Simulation summary

TaNi2Au [Fmmm] | DFT-PBEsol | bulk modulus: 233 GPa
Nb2Ni2GeSi [Pmc21], (010) surface, 14.2 Å film | DFT-PBEsol | work function: 4.18 eV
zinc-blende ZnTe | DFT-HSE06 | energy of formation: -0.62 eV/atom; vs experiment: formation enthalpy = -0.65 eV/atom (298 K)
Ti₂Au₂C(10-11) slab [R-3m], 10.5 Å film | HISS | density of states within about 0.2 eV of the Fermi level: 0.389 states/eV per atom
Mo₇Ag [P4/mmm], neutral carbon at an interstitial site, 32-atom cell, Mo-rich | DFT-r2SCAN | defect formation energy: 0.82 eV
IrPt [P4/nmm], substitutional copper impurity at the iridium site, 1 in 16 | MACE-MPA-0 (machine-learned potential) | substitution energy: 0.18 eV
Mo3Al2C [P4132], O substituting for C, 1 in 4 | MS0 | density of states within about 0.4 eV of the Fermi level: 0.648 states/eV per atom
YbCuSb [P6₃/mmc], substitutional palladium impurity at the copper site, 1 in 8 | DFT-r2SCAN | lattice constant a: 4.436 Å | lattice constant c: 7.920 Å | mean distance from the doped site to its 3 nearest neighbours: 2.628 Å | change in volume per atom: 0.874 %
SnO2 [Fd-3m], (001) surface, 8.9 Å film | HSE06@PBE | ionization energy: 7.54 eV; vs experiment: SnO2 (P42/mnm): ionisation energy = 8.6 eV
RbCaCl₃(100) slab [I4/mcm], 14.7 Å film | DFT-r2SCAN | ionization energy: 7.37 eV
TaNb2MoAs4 [P1] | DFT-PBEsol | energy of formation: -0.59 eV/atom
Si₈CGe₇ [Cm], neutral antisite germanium on the silicon sublattice (site 2 of 6), 32-atom cell | HISS | calculated widest gap near the Fermi level: 0.408 eV | calculated gap between filled and empty levels: 0.408 eV
Sc4BBi2 [I4/mmm], Sn substituting for Bi, 1 in 10 | DFT-HSE06 | density of states within about 0.4 eV of the Fermi level: 0.468 states/eV per atom
Ga₂Al₂NP₃ [P1], neutral missing phosphorus atom (site 2 of 3), 32-atom cell | DFT-r2SCAN | mean outward shift of the defect site's first shell of neighbours: -0.153 Å | largest shift of a host atom: 0.424 Å
LaIr2GeSi [I4mm] | DFT-PBEsol | density of states within about 0.4 eV of the Fermi level: 0.399 states/eV per atom
InAl7As7Sb [Cm], P substituting for As (site 1 of 7), 1 in 21 | PET-OMAD-S (machine-learned potential) | substitution energy: -0.21 eV